According to HSE06 ΔSCF on r²SCAN+rVV10 geometries, a surface Zr atom (bonded to 6 O; 0.9 Å below the adsorbate-free surface's top heavy atom) beside reacted EtOH (split into C2H5O (on Zr) and H (on O)) on clean monoclinic ZrO2(001) slab (coverage 0.93 per nm²) (remark: its lab check passed, but had no case like this; the surface is metastable, as it has a lower form; other products may be lower; less sure for a transition metal in a compound) has a core-level Zr 3d5/2 binding-energy shift (relative to the substrate's own line) of 0.11 eV.